Simulation summary

With ωB97M-V//r²SCAN+rVV10, we obtain for the etch step (*NH)(*O)2SiF + H2O(g) → (*O)2SiF(OH)···*NH2 (H2O adding across the Si-N back bond; NH in place of one of the site's O neighbours) on hydroxylated α-cristobalite SiO<sub>2</sub>(101) with 4.9 single silanols per nm² (1.63 nm² surface cell) (remark: not checked against measurements) an adsorption energy before reaction (negative if bound) of -0.62 eV and a reaction energy (from the separated reactants to the product) of -0.15 eV.